Within HSE06, the Na5Cl4Br (110) surface (C2/m, no. 12) (15.1 Å slab) is found to have an ionization potential of 7.27 eV.